Computed values

Formula & Symmetry & Case & Method & Remark & Result \\
\hline
C$_2$Ge$_2$Si$_3$Sn & P3m1 & neutral Sn vacancy (site 2 of 2), 48 atoms per supercell & LDA & - & density of states N(E) averaged over approximately E$_F$ ± 0.4 eV 0.178 states/eV per atom \\
C$_5$Zr$_6$ & C2/m & (110)-oriented surface, 14.2 Å thick film & LDA & - & theoretical E$_g$ 0.00 eV \\
Al$_4$Cu$_5$Ni & P3m1 & In at the Al position (site 2 of 4), 8.33% In doping & PBEsol & doubtful & net spin magnetisation per cell 0.753 Bohr magnetons \\
InGaZnO$_4$ (IGZO) & R3m & W at the In position, 1 in every 4 substituted & PBEsol & doubtful: the moment doesn't fit the electron count, so bands are partly filled on this k-mesh & net spin magnetisation per cell 2.312 Bohr magnetons; maximum local spin moment 1.166 Bohr magnetons \\
LaRhSr$_2$ & R3m & (11$\bar{2}$0)-oriented surface, 10.4 Å thick film & LDA & - & theoretical E$_g$ 0.00 eV \\
CuMg$_2$Sc & C2/m & Li at the Mg position (12-fold site), 1 in every 16 substituted & HSE12s & - & density of states N(E) averaged over approximately E$_F$ ± 0.4 eV 0.570 states/eV per atom \\
As$_3$Be$_4$Na & P4/mmm & - & HSE06 & - & theoretical largest E$_g$ near the Fermi energy 0.757 eV; theoretical energy gap between occupied and unoccupied states 0.757 eV \\
HfSe$_6$TiV & Cm & freestanding sheet, 2-layer & r2SCAN+D3(BJ) & - & density of states N(E) averaged over approximately E$_F$ ± 0.2 eV 0.347 states/eV per atom; spin polarisation of the electronic states near the Fermi level 68.33 %; maximum local spin moment 1.433 Bohr magnetons \\
S$_8$TaV$_2$W & P3m1 & neutral W antisite on the vanadium site (site 2 of 2), 36 atoms per supercell & rev-vdW-DF2 & - & average outward movement of the atoms coordinating the defect site 0.037 angstrom; displacement d$_{max}$ of the most displaced host atom 0.042 angstrom \\
GeHfTi & Fmmm & - & PBEsol & - & theoretical E$_g$ 0.00 eV \\
AlNbNiRu & F$\bar{4}$3m & - & BLYP & - & density of states N(E) averaged over approximately E$_F$ ± 0.2 eV 1.006 states/eV per atom; Fermi-surface average of v$_F$ 2.801 10⁵ m/s \\
L12 Cu$_3$Pt & - & Mo at the Cu position, 1 in every 24 substituted & r2SCAN & - & ΔE$_{sub}$ 0.73 eV \\
F$_5$MgNi & C2/c & neutral interstitial Mg, 28 atoms per supercell & r2SCAN & not the ground state & displacement d$_{max}$ of the most displaced host atom 0.541 angstrom \\
CrAs$_2$ (chromium diarsenide) & Pnn2 & neutral Cr vacancy, 36 atoms per supercell & LDA & doubtful: the moment doesn't fit the electron count, so bands are partly filled on this k-mesh & net spin magnetisation per cell 2.643 Bohr magnetons; maximum local spin moment 2.762 Bohr magnetons \\
chalcopyrite copper gallium telluride & - & Li at the Ga position, 1 in every 8 substituted & PBEsol & - & ΔE$_{sub}$ -0.23 eV \\
ZrTiW2Si8 & C222 & neutral Ti-on-Si antisite (next to 5 Si, 1 Ti, 3 W and 1 Zr), 24-atom cell, from the pure elements & PBEsol & - & formation enthalpy 0.69 eV \\